Calculations on Mn3Rh in No. 221 with PBEsol yield a V/N of 11.2 Å^3/atom. With MS-B86bl, we obtain for the Mg2GaAl2 (001) surface in No. 10 (13.8 Å film) a surface energy per unit area of 0.99 J/m². Calculations on Fe substituting for Ni in Ni3Ga7 in Im-3m (1 in 12) with PBEsol yield a density of states within about 0.4 eV of the Fermi energy of 0.349 states/eV per atom. With SG4, we obtain for the In_Ag defect (site 1 of 2) in TiAg3Zn12 in No. 123 (1 in 6) a density of states within about 0.4 eV of the Fermi energy of 0.351 states/eV per atom. With PBEsol+DMFT, we obtain for the BaMn3As3 (0001) surface in No. 176 (10.2 Å film) a largest local d moment surviving at long times in the paramagnet of 1.151 μB, a max. d-shell μ_inst of 2.276 μB and a ratio of the quasiparticle effective mass to the band mass of 2.246. With HSE06, we obtain for the Au_K^0 defect in RbKAuP in No. 40 (32-atom cell) a calculated largest eigenvalue gap in the neighborhood of the Fermi level of 1.557 eV and a calculated HOMO-LUMO energy gap ΔEHL of 1.557 eV. Calculations on the S_Se defect in BeAg2GeSe4 in No. 82 (1 in 16) with PBEsol yield a substitution energy E_sub of -0.26 eV. With r2SCAN+rVV10, we obtain for the K2PtCl6-type Rb2HfCl6 (111) surface (5.8 Å film) a surface energy per unit area of 0.15 J/m². With HSE06, we obtain for the (11-20) surface of Ni3Au2CuSn6 in P-31m (3.5 Å film) a calculated band gap of 0.00 eV. Calculations on the Sn_Pt^0 defect (8-fold site) in Pt2Ni3Sn4 in No. 156 (36-atom cell) with r2SCAN yield a density of states within about 0.4 eV of the Fermi energy of 0.436 states/eV per atom. With r2SCAN, we obtain for the Hg_Al defect in C38-type MnAlGe (1 in 8) a density of states within about 0.4 eV of the Fermi energy of 0.394 states/eV per atom, a DOS spin polarization near EF of 14.33 %, a total spin magnetic moment of the cell of 18.69 μB and a maximum spin magnetic moment on a single atom of 2.744 μB. With r2SCAN, we obtain for the Va_Nb^0 defect in Nb2Cr3Si in No. 194 (36-atom cell) an average outward displacement of the defect's nearest neighbors of -0.016 Å and a maximum host-atom displacement Δr_max of 0.097 Å.